First-principles data

| Crystal | Space group | Case | Functional | Remark | Result |
|---|---|---|---|---|---|
| ScCoPtGa | F-43m | (110) surface, 8.7 Å film | mTASK | - | net magnetic moment μ 0.29 μB/atom |
| AlTi2 | P63/mmc, No. 194 | neutral Ti vacancy (14-fold site), 36-atom cell, Al-rich growth conditions | HSE06 hybrid DFT | doubtful: it includes the strain energy of another functional's geometry | E_form 1.73 eV |
| Pt3In2 | P63/mmc | Lu substituting for In (site 1 of 3), 1 in 16 | HSE06 hybrid DFT | - | energy of substitution -1.69 eV |
| Ta2ScK3O9 | P-3m1, No. 164 | - | GGA-PBEsol | - | bulk modulus B0 149 GPa |